Simulation summary

With TASK, we obtain for V_C near the interface of 4H-SiC with SiO2 on both polar c-plane faces (in 4H-SiC at a depth of 1.3 Å from its Si-face (0001) interface with SiO2 (no. 1), 4 Si in the site's first shell) (remark: one site in one model; a metastable level in HSE06; includes a wider rearrangement of the stack; the same calculation in HSE06 missed its lab check) a thermodynamic charge-state transition energy (0/-1) measured from the valence band top of 4H-SiC of 2.38 eV.